DFT results

r²SCAN run on tetragonal Nb₈Rh₂₃Ag (P4/mmm) finished: cell volume per atom = 14.6 A^3/atom
r²SCAN run on BaGdO2 (R-3m), interstitial Cl finished: change in total magnetic moment of the cell on adding one Cl atom = 0.00 μ_B
HSE06 with spin-orbit coupling where it matters, at 300 K run on Mg2CdO3 (P-3m1) finished: electron density-of-states effective mass (HSE06) = 0.33 m_e
r²SCAN run on orthorhombic Ti₄MoCo (Cmmm), (001)-oriented surface finished: surface energy = 2.04 J/m^2
r2SCANh run on Ca8Mg8(AsO4)7(PO4)F8 (C2) finished: cell volume per atom = 12.0 A^3/atom
RPBE run on rhombohedral NiCu₆ (R3̄m) (remark: relaxed again to a volume 8% larger than its try's) finished: H adsorption energy (RPBE) = -0.29 eV
r2SCAN+rVV10 run on trigonal Mg₂ZrN₂ (P3̄m1) finished: γ (most stable face and termination) = 0.86 J/m^2, Φ (lowest-energy face, lowest-energy termination) = 4.10 eV
rev-vdW-DF2 run on monoclinic PtGa₈Ge₃Br₃₂ (C2/m) finished: cell volume per atom = 32.5 A^3/atom